Simulation summary

compound, space group, case, functional, remark, result
Pt₂Al₃, P-3m1, "free-standing 1.9 nm thick (10-10) film, 16 atomic layers thick, Al-terminated top and bottom, current in the [0001] direction at 300 K", RPBE on rescaled r2SCAN geometries, not checked against measurements, G_ball/W 6.22 G₀/nm; ballistic conductance per unit cross-sectional area 0.251 ×10¹⁵ S/m²; per-area ballistic conductance ratio (G/A)/(G/A)_bulk 0.777; electrical conductivity normalized to the bulk value for the same constant relaxation time 0.644
NbP, I41md, "free-standing 0.66 nm thick (112) film, 6 atomic layers, unlike faces with the top one Nb-terminated, with 3.4 N atoms/nm² adsorbed in an ordered layer on the top face, 300 K, current along [1-10]", DFT-r2SCAN, "not checked against measurements; magnetic here, unlike the bulk, perhaps spuriously; functionals differ widely on its moments", G_ball/W 2.10 G₀/nm; ballistic conductance per unit cross-sectional area 0.248 ×10¹⁵ S/m²; per-area ballistic conductance ratio (G/A)/(G/A)_bulk 3.75; electrical conductivity normalized to the bulk value for the same constant relaxation time 1.37; fraction of the ballistic conductance carried by the more conductive spin channel 56 %; ballistic conductance normalised by that of the bare film for the same transport direction 1.74
Cu₂Al₃, P-3m1, "free-standing 0.41 nm thick (11-20) film, 2-atomic-layer film with current flowing along [1-100] at 300 K", RPBE on rescaled r2SCAN geometries, not checked against measurements, ballistic Landauer conductance per unit width at μ − E_F = -0.2 eV 4.00 G₀/nm; ballistic Landauer conductance per unit width at μ − E_F = -0.1 eV 4.05 G₀/nm; ballistic Landauer conductance per unit width at μ − E_F = +0.1 eV 4.07 G₀/nm; ballistic Landauer conductance per unit width at μ − E_F = +0.2 eV 3.90 G₀/nm
NbAs (niobium arsenide), I4₁md, "free-standing 1.81 nm thick (112) film, Nb-terminated upper face, dissimilar lower face, 16 atomic layers, I ∥ [1-10] at 300 K", DFT-r2SCAN, "not checked against measurements; magnetic here, unlike the bulk, perhaps spuriously; functionals differ widely on its moments; another spin state competes; the density wasn't fully converged", ballistic Landauer conductance per unit width at μ − E_F = -0.2 eV 1.55 G₀/nm; ballistic Landauer conductance per unit width at μ − E_F = -0.1 eV 1.58 G₀/nm; ballistic Landauer conductance per unit width at μ − E_F = +0.1 eV 2.10 G₀/nm; ballistic Landauer conductance per unit width at μ − E_F = +0.2 eV 3.26 G₀/nm
OsAl, Pm-3m, "free-standing 1.82 nm thick (111) film, 21 atomic layers, both faces Al-terminated, 300 K, current along [10-1]", RPBE on rescaled r2SCAN geometries, not checked against measurements, ballistic Landauer conductance per unit width at μ − E_F = -0.2 eV 21.3 G₀/nm; ballistic Landauer conductance per unit width at μ − E_F = -0.1 eV 20.1 G₀/nm; ballistic Landauer conductance per unit width at μ − E_F = +0.1 eV 19.0 G₀/nm; ballistic Landauer conductance per unit width at μ − E_F = +0.2 eV 17.1 G₀/nm
Al₃Hf, I4/mmm, "free-standing 0.94 nm thick (112) film, D0_22, 4 atomic layers thick, T = 300 K, transport along [11-1]", RPBE on rescaled r2SCAN geometries, not checked against measurements, G_ball/W 4.98 G₀/nm; ballistic conductance per unit cross-sectional area 0.406 ×10¹⁵ S/m²; per-area ballistic conductance ratio (G/A)/(G/A)_bulk 0.856; electrical conductivity normalized to the bulk value for the same constant relaxation time 0.496
Pd₂Al₃, P-3m1, "free-standing 0.44 nm thick (10-10) film, 4 atomic layers thick, Al-terminated top and bottom, current in the [1-210] direction at 300 K", RPBE on rescaled r2SCAN geometries, not checked against measurements, ballistic Landauer conductance per unit width at μ − E_F = -0.2 eV 2.89 G₀/nm; ballistic Landauer conductance per unit width at μ − E_F = -0.1 eV 2.25 G₀/nm; ballistic Landauer conductance per unit width at μ − E_F = +0.1 eV 4.43 G₀/nm; ballistic Landauer conductance per unit width at μ − E_F = +0.2 eV 4.55 G₀/nm
Ta₂N (ditantalum nitride), P-3m1, "free-standing 3.92 nm thick (0001) film, 24-atomic-layer slab, both surfaces Ta-terminated, unrelaxed spacing of 1.26 Å to the subsurface N layer, T = 300 K, transport along [1-100]", PBEsol + non-self-consistent spin-orbit coupling on rescaled r2SCAN geometries, not checked against measurements, G_ball/W 24.2 G₀/nm; ballistic conductance per unit cross-sectional area 0.481 ×10¹⁵ S/m²; per-area ballistic conductance ratio (G/A)/(G/A)_bulk 0.730; electrical conductivity normalized to the bulk value for the same constant relaxation time 0.600